Calculated properties

HSE12 predicts that Cs substituting for Ba in BaSi2 in P6/mmm (12.5% Cs) has a mean density of states in a window of roughly ±0.4 eV centred on EF of 0.385 states/eV per atom.
AM05 gives NaCNS in Pnma a calculated width of the largest electronic gap close to EF of 4.261 eV and a calculated energy gap between occupied and unoccupied states of 4.261 eV.
SevenNet-0 (machine-learned potential) predicts that Zr2GaC in P63/mmc (remark: without LO-TO splitting) has a highest Γ-point phonon frequency of 494 cm^-1.
SCAN predicts that the (100) face of lithium zirconate (Li2ZrO3) in No. 65 (10.5 Å thick film) has an EA of 2.17 eV.
HSE predicts that the (101) surface of Sc2Cu2Bi in P4/mbm (5.0 Å film) has an electron work function of 3.30 eV.
MS-B86bl predicts that HfTaNb6 in No. 38 has a mean density of states in a window of roughly ±0.4 eV centred on EF of 1.366 states/eV per atom.
MGGAC gives nickel incorporated on the aluminum sublattice (NiAl) in chalcopyrite copper aluminum ditelluride (10% Ni-doped) a total spin moment ms of the cell of 2.985 μB and a maximum local spin moment of 1.286 μB.
TASK gives the (100) surface of YCuSb2 in P4/nmm (4.3 Å film) a mean density of states in a window of roughly ±0.2 eV centred on EF of 0.076 states/eV per atom.
BEEF-vdW predicts that Ga4NAs2Sb in No. 82 has a calculated energy gap between occupied and unoccupied states of 0.000 eV.
LAK gives a neutral phosphorus antisite on the arsenic site (PAs) in Al4N2PAs in No. 160 (pure-element reservoirs, 32-atom supercell) (remark: doubtful: it includes the strain energy of another functional's geometry) a defect formation enthalpy ΔHf of -0.92 eV.
r²SCAN predicts that the (100) face of Ru3Ir in No. 44 (6.8 Å thick film) has an average nearest-neighbor distance of 2.568 Å, a vertical distance between the film's topmost and bottommost nuclei of 5.180 Å and a minimum distance between any two atoms of 2.548 Å.
SevenNet-l3i5 (machine-learned potential) predicts that the (100) face of palladium silicide (Pd2Si) in No. 129 (7.4 Å thick film) has a surface energy γ of 1.02 J m-2.
GGA-PBEsol gives Pd6NiSn in No. 123 an average volume per atom of 14.6 Å³ per atom.
HSE gives copper incorporated on the nickel sublattice (Cu(Ni)) (site 2 of 2) in nickel orthovanadate (Ni3V2O8) in No. 64 (1-in-6 replacement) a calculated energy gap between occupied and unoccupied states of 2.904 eV, a total spin moment ms of the cell of 11 μB and a maximum local spin moment of 1.703 μB.
GGA-PBEsol predicts that a neutral vacancy on the antimony sublattice (VSb) (site 3 of 7) in In4Ga4PSb7 in No. 6 (pure-element reservoirs, 32-atom supercell) has a defect formation enthalpy ΔHf of 1.89 eV.
GGA-PBEsol gives a neutral V-on-Nb antisite in Nb2V5Mo5 in C2/m (36-atom cell) a mean density of states in a window of roughly ±0.4 eV centred on EF of 0.936 states/eV per atom.
GGA-PBEsol gives the (010) surface of SnSiO4 in Cmmm (6.4 Å film) a surface energy γ of 1.07 J m-2.
r²SCAN gives Ca6SiGeO2 in No. 225 (remark: doubtful: the cell and its end members may not have kept one structure) an E_mix (ref. Ca3GeO and Ca3SiO, both Pm-3m) of -0.003 meV/atom.
DFT-LDA predicts that a neutral vacancy on the selenium sublattice (VSe) (site 4 of 7) in ordered HfS0.25Se1.75 in No. 156 (supercell size: 36 atoms) (remark: doubtful) has a total spin moment ms of the cell of 0.036 μB and a maximum local spin moment of 0.004 μB.
SevenNet-l3i5 (machine-learned potential) predicts that fluorine incorporated on the sulfur sublattice (FS) (site 1 of 4) in Bi3InS6 in No. 36 (1-in-24 replacement) has a ΔE_sub of -2.43 eV.
HSE gives Mg4La3Sc in P4/mmm a formation energy of -0.12 eV/atom.
HSE gives cobalt(III) chloride (CoCl3) in No. 12 an average electron effective mass of 1.98 m_0.
r²SCAN+SOC predicts that the (001) face of AuAlS2 in No. 15 (8.8 Å thick film) has a surface energy γ of 0.37 J m-2.
HSE gives ZrNi2Ge3 in No. 139 a calculated band gap of 0.00 eV.